non-crystalline In–Ga–Zn oxide with [In]:[Ga]:[Zn] = 1:3:2, metal with a share of the trapped electrons at an O vacancy holding one H (charge -1; with two electrons trapped on metals); r2SCAN (remark: such values missed their lab check; a learned potential made the glass; some sites may ionize in a larger cell; some sites aren't minima in HSE06; some sites include a lasting rearrangement of the glass; most sites are probably less stable than at charge +1); mean abs(C_Q) of ⁷¹Ga for 22 sites with Ga as that atom: 22.8 MHz; magnitude of the weakest ⁷¹Ga NMR quadrupolar coupling C_Q among 22 such Ga sites: 12.8 MHz; upper end of the range of unsigned ⁷¹Ga quadrupole couplings C_Q at 22 such gallium sites: 43.1 MHz; 1σ dispersion of the absolute quadrupole coupling constant C_Q of gallium-71 over 22 sites occupied by gallium: 7.1 MHz
•Si≡(Ge,O,Si) dangling bond near the interface of the HfO2/SiO2/Si0.75Ge0.25(001) stack with the Si0.75Ge0.25 strained to Si, 0.6 Å into the Si0.75Ge0.25 from interface 1, the upper (001) face of Si0.75Ge0.25 against SiO2, total charge -1, reaction: Si-H → bare Si + H in a nearby bond; r²SCAN + transition-state theory with a kT/h prefactor (remark: one path at one site in one model; the bonds that change differ from those named; the same calculation in HSE06 missed its lab check); decadic logarithm of the ZPVE-corrected rate constant of the reverse reaction in s⁻¹ at 125 °C: 8.0; decadic logarithm of the ZPVE-corrected rate constant of the reverse reaction in s⁻¹ at 400 °C: 10.2
Al7InN8 (#8), boron-on-indium substitution (B_In), ordered alloy; HSE06; nearest-neighbor B-N distance (charge state +1): 1.53 Å; B off-site displacement, q = +1: 0.51 Å
Nb-doped Ir Σ5 (210)[001] symmetric tilt grain boundary (fcc), ground-state solute position, one solute per 0.83 nm² of boundary; r2SCAN; r_min(Nb–Ir) measured from the solute: 2.80 Å; Nb solute charge from Bader analysis: 1.62 e; Voronoi cell volume of the Nb solute: 17.0 Å^3